Simulation summary

gaseous Bi(vinyl), name: vinylbismuth
functional: ωB97X-D3(BJ)
Bi(center)–C(ligand) distance: 2.201 Å

gaseous Bi(vinyl)Cl2
functional: PBE0-D3(BJ)
distance from the central Bi to the ligand C atom: 2.219 Å
distance from the central Bi to the ligand Cl atom: 2.440 Å
intrinsic atomic orbital charge on the central Bi: 1.02 e
q(Bi) of the central atom from Bader analysis: 1.38 e

gaseous BiMe
functional: PBE0-D3(BJ)
distance from the central Bi to the ligand C atom: 2.258 Å
intrinsic atomic orbital charge on the central Bi: 0.21 e
q(Bi) of the central atom from Bader analysis: 0.29 e